r2SCAN gives MgZr3N (Pm-3m, cubic) an unscreened plasma energy ħω_pl of 3.7 eV, a root-mean-square Fermi velocity of 0.46 ×10⁶ m/s, a Fermi-level density of states g(EF) summed over spin of 0.45 per eV per atom, a λep of 0.38, an electron–phonon transport coupling constant λtr of 0.41 and a phonon energy at 50% of the integrated transport EPC strength λtr of 18 meV.